Computed values

Compound; Symmetry; Functional; Result
BaHfN2; P4/nmm; PBEsol, with HSE06's band energies; "weighted electron mobility μ(m*_DOS/me)^(3/2) 75 cm2/V·s; weighted hole mobility μ(m*_DOS/me)^(3/2) 35 cm2/V·s; basal-plane hole mobility (tetragonal, trigonal or hexagonal crystal) 52 cm2/V·s; electron mobility along the c axis of a tetragonal, trigonal or hexagonal crystal 0.0 cm2/V·s; μ_amb 53 cm2/V·s"
hexagonal BaCdOTe; P63mc, No. 186; PBEsol, with HSE06's band energies; "weighted electron mobility μ(m*_DOS/me)^(3/2) 21 cm2/V·s; weighted hole mobility μ(m*_DOS/me)^(3/2) 22 cm2/V·s; basal-plane hole mobility (tetragonal, trigonal or hexagonal crystal) 59 cm2/V·s; electron mobility along the c axis of a tetragonal, trigonal or hexagonal crystal 140 cm2/V·s; μ_amb 66.1 cm2/V·s"
Ag2Cu2TiS4; I-42m; PBEsol, with HSE06's band energies; weighted electron mobility μ(m*_DOS/me)^(3/2) 200 cm2/V·s
tetragonal MgCdZn2S4; I-42m, No. 121; PBEsol, with HSE06's band energies; "weighted electron mobility μ(m*_DOS/me)^(3/2) 33 cm2/V·s; electron mobility along the c axis of a tetragonal, trigonal or hexagonal crystal 320 cm2/V·s"
chalcopyrite MgSnAs2; I-42d; PBEsol, with HSE06's band energies; "weighted electron mobility μ(m*_DOS/me)^(3/2) 110 cm2/V·s; electron mobility μe in the [001] direction 3600 cm2/V·s"
rhombohedral PtS2; R-3m, No. 166; PBEsol, with HSE06's band energies; "weighted electron mobility μ(m*_DOS/me)^(3/2) 430 cm2/V·s; electron mobility along the c axis of a tetragonal, trigonal or hexagonal crystal 130 cm2/V·s"
I-Cu2WS4; I-42m; PBEsol, with HSE06's band energies; "weighted electron mobility μ(m*_DOS/me)^(3/2) 140 cm2/V·s; electron mobility along the c axis of a tetragonal, trigonal or hexagonal crystal 10 cm2/V·s"